At the optB86b-vdW on r²SCAN geometries level, solute Li atoms in MoC [P-6m2, hexagonal] (chemical-potential range limited by precipitation of the pure elements or by vacancies forming spontaneously, without other compounds as competing phases) (remark: the same calculation in r2SCAN missed its lab check) shows an equilibrium activation energy for diffusion by the Mo vacancy mechanism, relative to its most stable site (Mo-rich limit) of 9.64 eV and a Q (V_Mo mechanism, equilibrium, C-rich, from the most stable site) of 8.74 eV.
At the r2SCAN level, solute Li atoms in Mo2C [Pbcn, orthorhombic] (chemical-potential range limited by precipitation of the pure elements or by vacancies forming spontaneously, without other compounds as competing phases) (remark: this method missed its lab check) shows an equilibrium activation energy for diffusion by the Mo vacancy mechanism, relative to its most stable site (Mo-rich limit) of 5.13 eV and a Q (V_Mo mechanism, equilibrium, C-rich, from the most stable site) of 4.88 eV.
At the optB86b-vdW on r²SCAN geometries level, dissolved Be in Mo3Al [Pm-3n] (rich limits set by the pure elements or spontaneous vacancies, ignoring other compounds) (remark: the same calculation in r2SCAN missed its lab check; this route is in doubt) shows an equilibrium activation energy for diffusion by the Mo vacancy mechanism, relative to its most stable site (Mo-rich limit) of 6.92 eV and a Q (V_Mo mechanism, equilibrium, Al-rich, from the most stable site) of 5.40 eV.